reactant complex of the gas-phase ligand exchange Ru(EtCp)(dmpd) + Al(CH3)3 → Ru(EtCp)(CH3) + Al(dmpd)(CH3)2, singlet; dmpd: 2,4-dimethylpentadienyl / ωB97X-D3(BJ) / r(Al–C) for the bond made in the reaction 2.82 angstrom / Mayer bond order (MBO) of the Al–C bond created during the reaction 0.19